{"compound": "CuF6GaLi2", "space_group": "C2/m", "method": "r2SCAN meta-GGA", "remark": "doubtful: two programs disagree under PBEsol", "lowest optical-branch frequency at the BZ center (negative for an imaginary mode) [1/cm]": 20.42}
{"compound": "GaInS4Zn", "space_group": "I-4", "method": "r²SCAN+D4", "lowest optical-branch frequency at the BZ center (negative for an imaginary mode) [1/cm]": 91.50, "average electronic part of the relative permittivity": 5.584, "direction-averaged n(0)": 2.363, "signed birefringence (nε − nω)": -0.030}
{"compound": "MoPtRhTa", "space_group": "Pmmm", "method": "PET-OMat-S (machine-learned potential)", "lowest optical-branch frequency at the BZ center (negative for an imaginary mode) [1/cm]": 100.9}
{"compound": "As2In3", "space_group": "P-3m1", "method": "HSE03", "lowest optical-branch frequency at the BZ center (negative for an imaginary mode) [1/cm]": 59.50}
{"compound": "Ni3V2", "space_group": "I4/mmm", "method": "DFT (PBEsol)", "lowest optical-branch frequency at the BZ center (negative for an imaginary mode) [1/cm]": 128.6}
{"compound": "Ti3MoC3N", "space_group": "Amm2", "method": "SevenNet-l3i5 (machine-learned potential)", "lowest optical-branch frequency at the BZ center (negative for an imaginary mode) [1/cm]": 117.1}
{"compound": "As3B4Bi3In2", "space_group": "P3m1", "method": "r2SCAN meta-GGA", "lowest optical-branch frequency at the BZ center (negative for an imaginary mode) [1/cm]": 31.74}
{"compound": "Al2As4In3P", "space_group": "R3m", "method": "DFT (PBEsol)", "lowest optical-branch frequency at the BZ center (negative for an imaginary mode) [1/cm]": 33.70}
{"compound": "CdHg4Se2Te3", "space_group": "R3m", "method": "DFT (PBEsol)", "lowest optical-branch frequency at the BZ center (negative for an imaginary mode) [1/cm]": 16.05}
{"compound": "cubic KO3Ta", "system": "+3.6% shear strain between [001] and [110]", "method": "r2SCAN meta-GGA", "remark": "doubtful: two programs disagree under PBEsol", "lowest optical-branch frequency at the BZ center (negative for an imaginary mode) [1/cm]": -54.47}
{"compound": "AlC2Zr5", "space_group": "P-6m2", "method": "DFT (PBEsol)", "lowest optical-branch frequency at the BZ center (negative for an imaginary mode) [1/cm]": 46.54, "basal-plane resistivity due to electron-phonon scattering at 300 K [μΩ·cm]": 30.31, "c-axis electron-phonon resistivity at 300 K [μΩ·cm]": 233.1, "EPC constant λ": 0.425, "electron mean free path λ (300 K) [nm]": 7.008}
{"compound": "Al3InN4", "space_group": "Amm2", "method": "r2SCAN meta-GGA", "lowest optical-branch frequency at the BZ center (negative for an imaginary mode) [1/cm]": 136.2, "mean κ_lat (T = 300 K) [W/mK]": 85.62, "orientation-averaged phonon thermal conductivity at 300 K for isotopically pure material [W/mK]": 86.17}
{"compound": "Ge4SSr2Te5", "space_group": "C2/m", "method": "HSE06 hybrid DFT", "lowest optical-branch frequency at the BZ center (negative for an imaginary mode) [1/cm]": -129.5}
{"compound": "CdAl4Sb4S", "space_group": "R3m", "method": "HSE06 hybrid DFT", "lowest optical-branch frequency at the BZ center (negative for an imaginary mode) [1/cm]": 35.19}
{"compound": "Cs4SiSnZn2", "space_group": "Amm2", "method": "HSE06 hybrid DFT", "lowest optical-branch frequency at the BZ center (negative for an imaginary mode) [1/cm]": 29.40}
{"compound": "Fe2Mn2Ni", "space_group": "I4mm", "system": "+1% uniaxial strain along [001], other dimensions held", "method": "r2SCAN meta-GGA", "lowest optical-branch frequency at the BZ center (negative for an imaginary mode) [1/cm]": 103.3}
{"compound": "GeHfO8Pb2", "space_group": "Immm", "method": "PET-MAD-S 1.6+D3(BJ) (machine-learned potential)", "lowest optical-branch frequency at the BZ center (negative for an imaginary mode) [1/cm]": 55.16}
{"compound": "Cu2MoNi", "space_group": "P4/mmm", "method": "HSE12s", "remark": "doubtful: a missing or small moment may come from starting with too little spin, or none", "lowest optical-branch frequency at the BZ center (negative for an imaginary mode) [1/cm]": 87.81}
{"compound": "MnV2", "space_group": "I4/mmm", "system": "-0.5% biaxial strain in the (110) plane", "method": "HISS", "lowest optical-branch frequency at the BZ center (negative for an imaginary mode) [1/cm]": 272.1}
{"compound": "PtW", "space_group": "P4/nmm", "method": "HSEsol", "lowest optical-branch frequency at the BZ center (negative for an imaginary mode) [1/cm]": 51.37}
{"compound": "AgCuAl4", "space_group": "P4/mcc", "method": "PET-MAD-S 1.6 (machine-learned potential)", "lowest optical-branch frequency at the BZ center (negative for an imaginary mode) [1/cm]": 66.05}
{"compound": "C6N4", "space_group": "P21/c", "system": "at 0.5 GPa", "method": "PET-OMat-S+D3(BJ) (machine-learned potential)", "lowest optical-branch frequency at the BZ center (negative for an imaginary mode) [1/cm]": 48.90}
{"compound": "Sn3Ge2S10", "space_group": "P-3m1", "method": "rVV10", "lowest optical-branch frequency at the BZ center (negative for an imaginary mode) [1/cm]": 16.54}
{"compound": "P3Sn", "space_group": "Pmm2", "method": "HSEsol", "lowest optical-branch frequency at the BZ center (negative for an imaginary mode) [1/cm]": -208.5}